DFT results

According to DFT (r2SCAN), Sc on La's site in hexagonal La2O3 (P-3m1) (charge 0, atom: O with 1 Sc at 2.02 Å and 3 La at 2.38 Å, 2.0 Å from the defect) has a Bader charge of O (ground state) of -1.35 e and a change in the Bader charge of O (from the perfect crystal) of 0.01 e.

According to DFT (r2SCAN), a defect pair of zirconium at the hafnium position and nitrogen in an interstitial position in monoclinic hafnium oxide (P2$_{1}$/c, monoclinic) (charge state +1) has a Bader charge of O (mean over 2 atoms 3.1 Å from the defect's centre, the higher in value of 2 sorts there) of -1.27 e, a Bader charge of Hf (one atom 3.1 Å from the defect's centre) of 2.65 e, a Bader charge of Hf (one atom 3.3 Å from the defect's centre) of 2.65 e, a Bader charge of Hf (one atom 3.4 Å from the defect's centre) of 2.65 e, a Bader charge of O (one atom 3.5 Å from the defect's centre) of -1.35 e and a Bader charge of Hf (one atom 3.5 Å from the defect's centre) of 2.66 e.

At the r2SCAN on r2SCAN+rVV10 geometries level, an O atom (bonded to H and C, and to Al of the surface; donating an H bond to O) of intact adsorbed acetic acid on (1-102) face of alpha-phase Al$_{2}$O$_{3}$, hydroxylated to 4.1 terminally bound and 4.1 bridge-bonded OH per nm² (surface coverage 0.82 nm⁻²) (remark: a bond of the surface opens) shows a Bader charge of O (ground state) of -1.28 e, a Bader charge of O (with the core hole, counting its charge) of -0.80 e and an adsorbate's gain of Bader electrons with the core hole (which overstates the charge transfer) of 0.27.

At the r2SCAN on r2SCAN+rVV10 geometries level, an O atom (bonded to C, and to Zr of the surface) of intact adsorbed butanal on hydroxylated m-ZrO$_{2}$(-111) at a bridging OH coverage of 4.5 nm⁻² (surface coverage 0.75 nm⁻²) (remark: a bond of the surface opens) shows a Bader charge of O (ground state) of -1.27 e, a Bader charge of O (with the core hole, counting its charge) of -0.74 e and an adsorbate's gain of Bader electrons with the core hole (which overstates the charge transfer) of 0.30.